First-principles data

formula	symmetry	case	method	remark	result
Si(100)-(2×1), with one H on each dimer atom, carrying the product of Si-H* + RuCpEt(CO)2 → Si-RuEt(CO)2* + CpH	-	reaction RuEt(CO)2* + H2 → RuH(CO)2* + C2H6 (with further changes of bonds), lateral cell area 1.18 nm², under 10 Pa of gas	transition-state theory on r²SCAN+rVV10	not checked against measurements; a lower path may exist; includes a rearrangement of the surface	Arrhenius activation energy for reaction from the adsorbed state (250 °C) 0.75 eV; log10 of the first-order pre-exponential factor for reaction of the adsorbed species in s⁻¹ at 250 °C 13.0; log10 k_fwd (k_fwd in s⁻¹, adsorbed reactant) at 250 °C 5.8
HfO2 glass	-	one He atom, site of lowest insertion energy in one supercell, nearest atom of the unperturbed glass 2.31 Å from its center, tightest contact He–O 2.39 Å	r²SCAN+rVV10	not checked against measurements; a learned potential made the glass	ΔE_sol (free gas → dissolved state, negative if exothermic) 0.21 eV; zero-point energy (ZPE) contribution to the energy of solution 0.05 eV
α-cristobalite SiO2(101) with single silanols (one OH per surface Si) at 4.9 per nm²	-	reaction O-H* + SiMe3(OMe) → O-SiMe2(OMe)* + CH4 (first ligand exchange), 1.63 nm² supercell	r²SCAN+rVV10	not checked against measurements	adsorption energy prior to reaction, negative for binding -0.81 eV; ΔE_rxn from the separated reactants to the separated products -1.90 eV; ΔE_rxn from the separated reactants to the adsorbed products, prior to desorption -2.08 eV; product desorption energy 0.18 eV
V_O near the interface of SiO2 on Si0.5Ge0.5(001), Si0.5Ge0.5 lattice-matched in plane to Si	-	in a-SiO2, 4.5 Å from interface 2, site bonded to 2 Si, EF at the Si0.5Ge0.5 VBM, referenced to molecular O2	DFT-HSE06	one site in one model; not checked against measurements	formation energy for a defect charge of +1 8.15 eV; formation energy for a defect charge of 0 5.75 eV
wurtzite AlN doped with 4.17% Y on the cation sites	-	stress-free, Al46Y2N48 SQS supercell, one configuration, monodomain	DFT-r2SCAN	not checked against measurements	e33 1.54 C m⁻²; e31 -0.60 C m⁻²; e15 -0.33 C m⁻²; e31,f -1.08 C m⁻²
rutile magnesium difluoride	P42/mnm	S substitutional on F	DD-RSH-CAM	-	dNN(S–F) at q = +5 1.51 Å; magnitude of the S displacement from its lattice site for defect charge +5 1.75 Å; dNN(S–F) at q = +4 1.52 Å; magnitude of the S displacement from its lattice site for defect charge +4 1.59 Å; dNN(S–F) at q = +3 1.56 Å; magnitude of the S displacement from its lattice site for defect charge +3 1.55 Å
gaseous OsS2	-	name: osmium disulfide	PBE0-D3(BJ)//ωB97X-D3(BJ)	the singlet is spin-contaminated, so the true gap is probably about twice this	ΔE(triplet → singlet) excluding zero-point energy 0.24 eV
gaseous TaF3(OH)	-	name: trifluoro(hydroxo)tantalum	PBE0-D3(BJ)//ωB97X-D3(BJ)	not checked against measurements	vertical ionization energy 8.49 eV; adiabatic ionisation potential (AIP) 6.96 eV; vertical EA 0.71 eV; adiabatic electron affinity (AEA) 1.34 eV; vertical photodetachment energy of the anion 2.07 eV
wurtzite AlN	P63mc	interstitial H next to interstitial N, charge 0	DFT-r2SCAN	-	Bader atomic charge at a single N site (distance to defect centre: 0.5 Å) -1.27 e; Bader atomic charge at a single N site (distance to defect centre: 1.7 Å) -1.58 e; Bader atomic charge at a single Al site (distance to defect centre: 1.9 Å) 2.40 e; Bader atomic charge at a single Al site (distance to defect centre: 2.0 Å) 2.42 e; Bader atomic charge at a single Al site (distance to defect centre: 2.4 Å) 2.39 e; Bader atomic charge at a single N site (distance to defect centre: 2.4 Å) -2.38 e
interstitial O2 in low-density a-InGaZnO4 (4.75 g/cm³)	-	cavity-adjacent position occupied in the 0 charge state by spin-triplet O2, with a 2.49 Å Zn–O bond and the second O uncoordinated by metal	DD-PBE0	a learned potential made the glass; not checked against measurements, and a related check on crystals missed; one site in one model	U_eff 0.87 eV
alpha-germanium	-	As–F complex (As_Ge–F_i), at the measured lattice, charge 0, atom: As with 4 Ge at 2.48 to 2.67 Å, part of the defect	HSE06 ΔSCF on r²SCAN geometries	such values missed their lab check; one k-point can split like atoms by about 0.3 eV	As 3d core-level shift with respect to As_Ge in the +1 charge state -0.56 eV
Al(C2H5)3 adsorbed on Al/Co-terminated CoAl(110)	-	-	rev-vdW-DF2	this method missed its lab check; some starts fell apart, so it may be short-lived	adsorption energy E_ads (negative = bound) -1.70 eV; E_f [reference phases: Al(s), CH4(g), H2(g)] 2.71 eV
gaseous GaBr3(NHMe2)	-	name: tribromo(dimethylamine)gallium	ωB97M-V without VV10//ωB97X-D3(BJ)	not checked against measurements	electronic contribution to the mean static polarizability 18.9 Å^3
amorphous Al2O3 with 7.2 F/nm²	-	ligand transfer F* + SiCl4 → Cl* + SiFCl3, which hands Cl to a top Al atom (originally bonded to 2 O and 2 F), 1.11 nm² supercell	transition-state theory on RPBE//r²SCAN+rVV10	r2SCAN+rVV10 missed its lab check on barriers; one patch of a glass that a learned potential made; the surface is metastable, as it has a lower form	log10 of the reaction rate per free site (s⁻¹) from the gas at 1 Torr and 150 °C -10.4; log10 of the reaction rate per free site (s⁻¹) from the gas at 1 Torr and 250 °C -8.3; log10 of the reaction rate per free site (s⁻¹) from the gas at 1 Torr and 350 °C -6.8
reaction H3PO3(g) + e⁻ → HOPHO⁺(g) + OH(g) + 2e⁻	-	parent molecule: phosphonic acid	r²SCAN-D4//ωB97X-D3(BJ)	not checked against measurements	thermodynamic threshold (T = 0 K) 13.21 eV
sinoite (disilicon dinitride oxide)	-	Al substitutional on Si, 0 charge state, S = 1/2, symmetry close to C1	DD-PBE0 on HSE06 geometries	-	total aluminum spin population 0.00 electrons; total nitrogen spin population 0.94 electrons; total oxygen spin population 0.06 electrons; total silicon spin population 0.00 electrons
β-Si3N4(0001) with 6.0 NH2/nm² and 6.0 NH/nm²	-	band of the scissor of NH2 bonded to Si (6 modes per cell) at the reacting site before the step N-MoF5* + NH3 → N-MoF4(NH2)* + HF (earlier: MoF6 binds at N-H and loses F as HF; one surface proton had also moved), 1.5 nm² surface cell	DFT-PBEsol	not checked against measurements; rough, from few k-points	per-cell infrared absorption intensity summed over x and y in the surface plane 50 km/mol
monoclinic P21/c HfO2 co-doped with In (3.12%) and Nb (3.12%) on the cation sublattice	-	zero stress, one Hf30InNbO64 special quasirandom structure (SQS)	HSE06 on r²SCAN+rVV10 geometries	not checked against measurements	computed Eg (counting any defect levels) 4.54 eV
wurtzite gallium(III) nitride	P63mc	W substitutional on Ga, total magnetic moment 1 μB for q = +2 and 2 μB for q = +1	DD-r²SCAN	from an extrapolated curve; such barriers missed their lab check, and real ones can be far lower	Eb,p (classical, CC diagram, q = +1 before capture) 0.72 eV
amorphous In-Ga-Zn-O (In:Ga:Zn = 4:1:1)	-	102 O atoms, melt-quench model no. 2, without defects	DFT-r2SCAN	such values missed their lab check; a learned potential made the glass	mean absolute ¹⁷O NQCC (C_Q) over all O nuclei 3.38 MHz; average absolute nuclear quadrupole coupling constant (C_Q) of ¹⁷O for the 42 sites with 3-fold metal coordination 4.75 MHz; average absolute nuclear quadrupole coupling constant (C_Q) of ¹⁷O for the 60 sites with 4-fold metal coordination 2.42 MHz
tetragonal perovskite lead titanium oxide	-	W substitutional on Pb	DD-RSH-CAM	-	zero-phonon line energy E_ZPL for capture of an electron by the defect with charge +3 1.95 eV; E_rel (e⁻ capture at q = +3) 1.44 eV; mean phonon energy ħω for electron capture at q = +3 39 meV; classical electron capture barrier ΔEb (initial charge +3) 0.04 eV
an isolated pair of neutral S and Ag atoms	-	lowest electronic state found, head-on collision, by centre-of-mass energy	scalar-relativistic r²SCAN	not checked against measurements	distance of closest approach at 1000 eV 0.556 Å; distance of closest approach at 3000 eV 0.3795 Å
cubic gallium(III) arsenide	-	P substitutional on Ga, charge +1, spin 1/2, about C3v symmetry, nucleus: As with 4 Ga at 2.45 to 2.47 Å, 4.0 Å from the atom with the most spin, mean of 3 alike	DFT-HSE06	-	eQV_zz/h at the ⁷⁵As nucleus 13.6 MHz; ηQ 0.49; net unpaired spin inside the atomic Voronoi polyhedron 0.008 electrons; PAW-sphere s spin population of the atom 0.001 electrons; net p-electron spin within the atom's projector augmented-wave sphere 0.003 electrons
4H-SiC	P63mc	B on Si's site next to a vacancy of Si, on the hexagonal site of Si and the hexagonal site of Si, net spin 2 μB at charge -1 and 3 μB at charge -2, in a metastable form at charge -1	DD-r²SCAN	may be a broken-symmetry spin state; the spin is unsure; the pair isn't bound at some charges	ΔQ (-1/-2) 0.69 amu^½ Å; largest single-atom relaxation between charge states -1 and -2 0.08 Å